DFT results

With vdW-DF, we obtain for Re$_{\mathrm{Hf}}$ in scheelite-type HfGeO$_{4}$ (1 in 10) (remark: doubtful: it includes the strain energy of another functional's geometry) a substitutional energy of 9.29 eV. Calculations on Sn$_{\mathrm{Al}}$ (next to 3 Ag, 6 Al and 3 Cu) in Ag$_{2}$CuAl$_{4}$ in R3m (1 in 16) with MACE-MPA-0 (machine-learned potential) yield a substitutional energy of 0.56 eV. With PET-OMAD-S (machine-learned potential), we obtain for Ge$_{\mathrm{In}}$ (14-fold site) in Y$_{5}$AgIn$_{4}$ in P4/mmm (1 in 16) a substitutional energy of -0.25 eV. Calculations on Al$_{\mathrm{Mg}}$ in CaMgCu in Pbcm (1 in 8) with PET-OMAD-S (machine-learned potential) yield a substitutional energy of -0.50 eV. With mBEEF, we obtain for As$_{\mathrm{Sb}}$ in ZrPd$_{2}$Sb in P6$_{3}$/mmc (1 in 8) (remark: doubtful: it includes the strain energy of another functional's geometry) a substitutional energy of 0.35 eV. With r2SCAN+rVV10, we obtain for Sb$_{\mathrm{S}}$ (site 2 of 3) in ordered GaTe$_{0.625}$S$_{0.375}$ in P3m1 (1 in 9) a substitutional energy of 1.48 eV. Calculations on Ge$_{\mathrm{In}}$ (6-fold site) in Ni$_{2}$AgIn in P$\bar{3}$m1 (1 in 9) with N12 (remark: doubtful: it includes the strain energy of another functional's geometry) yield a substitutional energy of -0.62 eV. With LAK, we obtain for Ni substituting for Li in LiNbO2 in P63/mmc (1 in 8) (remark: doubtful: it includes the strain energy of another functional's geometry) a substitutional energy of 4.32 eV. With PET-MAD-S 1.6 (machine-learned potential), we obtain for Al$_{\mathrm{Zn}}$ in ordered Hg$_{0.5}$Zn$_{0.5}$Se in P$\bar{4}$m2 (1 in 8) a substitutional energy of -0.42 eV. With r2SCAN+rVV10, we obtain for Ag$_{\mathrm{Sb}}$ in tetradymite-type Sb$_{2}$SeTe$_{2}$ (1 in 14) (remark: doubtful: it includes the strain energy of another functional's geometry) a substitutional energy of 0.79 eV. Calculations on Ni$_{\mathrm{Pt}}$ (site 1 of 4) in Ti$_{2}$Pt$_{9}$Ge in P4/mmm (1 in 18) with HSE06 yield a substitutional energy of 0.27 eV. With PET-OMat-S (machine-learned potential), we obtain for Mo$_{\mathrm{Hf}}$ in HfPdCuGa in F$\bar{4}$3m (1 in 8) a substitutional energy of 2.37 eV. With r2SCAN+D3(BJ), we obtain for As substituting for S (site 4 of 5) in Zr2Sn2S5Se3 in P3m1 (1 in 20) a substitutional energy of 2.91 eV. Calculations on Cl$_{\mathrm{O}}$ in Sr$_{3}$GeO in Pnma (1 in 8) with SevenNet-l3i5 (machine-learned potential) yield a substitutional energy of 2.28 eV. Calculations on Se$_{\mathrm{Si}}$ in scheelite-type ZrSiO$_{4}$ (1 in 4) with HSE06 yield a substitutional energy of 8.58 eV. Calculations on Cl$_{\mathrm{Br}}$ (next to 2 K, 3 Rb and 1 Tl) in Rb$_{2}$KTlBr$_{4}$ in P2/m (1 in 16) with optB88-vdW (remark: doubtful: it includes the strain energy of another functional's geometry) yield a substitutional energy of -0.27 eV. Calculations on vanadium on the Pd site (site 1 of 2) in D022 TaPd$_{3}$ in I4/mmm (1 in 27) with r2SCAN yield a substitutional energy of 1.17 eV. With r2SCAN, we obtain for Te$_{\mathrm{Se}}$ in Y$_{8}$SiSe$_{3}$S$_{4}$ in R$\bar{3}$m (1 in 6) a substitutional energy of 1.25 eV. Calculations on Cu$_{\mathrm{Ga}}$ in GaAl$_{5}$ in P$\bar{6}$m2 (1 in 4) with PET-MAD-S 1.6 (machine-learned potential) yield a substitutional energy of -0.19 eV. With r2SCAN, we obtain for Zr substituting for Ta in TaNb5As2P4 in P1 (1 in 4) a substitutional energy of -0.58 eV. With HSE06, we obtain for Ti$_{\mathrm{Hf}}$ in VHf$_{2}$TaC$_{4}$ in R$\bar{3}$m (1 in 8) a substitutional energy of 0.08 eV. With PBEsol, we obtain for Sr substituting for Ba in Ba2OsInO6 in Fm-3m (1 in 8) (remark: not the ground state) a substitutional energy of 0.22 eV. With SCAN, we obtain for Pb$_{\mathrm{As}}$ in β-As$_{2}$Te$_{3}$ in R$\bar{3}$m (1 in 14) (remark: doubtful: it includes the strain energy of another functional's geometry) a substitutional energy of -0.17 eV. Calculations on Fe$_{\mathrm{Ge}}$ in Ti$_{5}$Ge$_{3}$ in P6$_{3}$/mcm (1 in 12) with r2SCAN yield a substitutional energy of 2.58 eV. With HSE06+D3(BJ), we obtain for Sb$_{\mathrm{Hf}}$ (site 2 of 2) in Hf$_{2}$TaSnS$_{8}$ in P3m1 (1 in 8) a substitutional energy of 5.27 eV. With PBEsol, we obtain for Ge$_{\mathrm{Bi}}$ in Rb$_{2}$LaBiSe$_{4}$ in P2/m (1 in 4) a substitutional energy of 1.52 eV. Calculations on Zn$_{\mathrm{Nb}}$ in 1T-NbS$_{2}$ (1 in 9) with r2SCAN-L (remark: doubtful: it includes the strain energy of another functional's geometry) yield a substitutional energy of 2.46 eV. With PET-OMat-S (machine-learned potential), we obtain for a potassium-for-rubidium substitution in Rb2ZrBr6 in I4/m (1/8 substitution) a substitutional energy of 0.14 eV. Calculations on In substituting for Sn in SnTe3 in P4/mmm (1 in 8) with PBEsol yield a substitutional energy of 0.05 eV. Calculations on Ge$_{\mathrm{Ga}}$ in Au$_{3}$Ag$_{3}$Ga in P6$_{3}$/m (1 in 4) with PBEsol (remark: doubtful) yield a substitutional energy of 0.51 eV. With MACE-MPA-0 (machine-learned potential), we obtain for Si$_{\mathrm{C}}$ in HfTaCN in P3m1 (1 in 9) a substitutional energy of 3.96 eV. With PBEsol, we obtain for Cu substituting for Ni in MgNiO2 in Pmmm (1 in 8) a substitutional energy of 0.45 eV.